Simulation summary

Within HSE06 on r²SCAN geometries, an O atom (bonded to 1 Ga and 2 Zn; 3.26 Å from the defect) at an O vacancy holding one H (charge +1; as H on metal; the missing O was bonded to 2 In and 2 Zn; nearest metals Zn at 1.7 Å, In at 2.5 Å, In at 2.7 Å, Zn at 2.8 Å and Ga at 3.1 Å) in a-InGaZnO (In:Ga:Zn = 5:1:3) (remark: such values missed their lab check; a learned potential made the glass; includes a lasting rearrangement of the glass) is found to have a quadrupole coupling C_Q of ¹⁷O of 4.94 MHz.
Zn on La's site in hexagonal La2O3 (P-3m1) (net spin 3 μB at charge +2 and 2 μB at charge +1) was studied in HISS (remark: the same atoms are lower as another defect; the spin is unsure; such values missed their lab check), where its relaxation energy (charge +2, from the geometry of charge +1) equals 1.10 eV, its Huang Rhys factor (charge +2, from the geometry of charge +1) equals 40, its effective phonon energy (charge +2, along the +2/+1 configuration coordinate) equals 23 meV, its relaxation energy (charge +1, from the geometry of charge +2) equals 1.21 eV, its Huang Rhys factor (charge +1, from the geometry of charge +2) equals 41 and its effective phonon energy (charge +1, along the +2/+1 configuration coordinate) equals 25 meV.
the WClBr<sub>3</sub>⁻ + Cl dissociation channel of isolated WCl<sub>2</sub>Br<sub>3</sub>⁻ was studied in ωB97M-V//ωB97X-D3(BJ) (remark: not checked against measurements; far from the other functionals), where its dissociation energy at 0 K equals 3.84 eV.
The etch step *RhF2 + *F → RhF3(g) (the Rh is an adatom, and takes F from the terrace) on Rh(111) with 9.1 F per nm² on its terrace (0.99 nm² cell) was studied in r²SCAN+rVV10 (remark: not checked against measurements; a higher saddle may lie on the way; its electronic state is in doubt; r2SCAN+rVV10's magnetism here may be an artefact; the open-shell product is less sure), where its overall barrier (largest rise from any state to a later one, desorption included) equals 2.57 eV.